- 2H-AlN, B$_{Al}$–N$_{i}$, +2 charge state, S = 1/2, symmetry close to Cs: PBEsol on HSE06 geometries summed spin population Σρ(Al) 0.11 electrons, summed spin population Σρ(B) -0.01 electrons, summed spin population Σρ(N) 0.90 electrons
- theta-Al$_2$O$_3$, F$_{O}$–Mg$_{Al}$, q = +1, S = 1/2, O site (3 Al neighbors, d$_{avg}$ = 1.83 Å) and Al site (6 O neighbors, d$_{avg}$ = 1.93 Å), point group ~C1: PBEsol on HSE06 geometries (remark: HSE06, which gave the structure, may spread the hole too far) summed spin population Σρ(Al) -0.01 electrons, summed spin population Σρ(F) 0.00 electrons, summed spin population Σρ(Mg) 0.00 electrons, summed spin population Σρ(O) 1.01 electrons